Within DFT-PBEsol, Pt is found to have an incompressibility of 290 GPa. In experiments on it, the bulk modulus is 278.3 GPa (300 K). MgCd3Te4 (space group Cm) was studied in PET-OMAD-S (machine-learned potential), where its incompressibility equals 39 GPa. Within SevenNet-0 (machine-learned potential), HgMgBi (space group P4/nmm, tetragonal) is found to have an incompressibility of 38 GPa. Within PET-OMAD-S (machine-learned potential), Li₂MgTl (space group Fm3̄m, cubic) is found to have an incompressibility of 31 GPa. Nb₇Au (space group Im3̄m, cubic) was studied in PET-OMAD-S (machine-learned potential), where its incompressibility equals 164 GPa. Within EAM (force field), D022 TaNi₃ (space group I4/mmm, tetragonal) is found to have an incompressibility of 219 GPa. KO (space group P6₃/mmc, hexagonal) was studied in DFT-PBEsol, where its incompressibility equals 32 GPa. Within DFT-PBEsol, GaSb is found to have an incompressibility of 52 GPa. As measured, GaSb (F-43m) has a bulk modulus of 56.14 GPa (298 K, isothermal).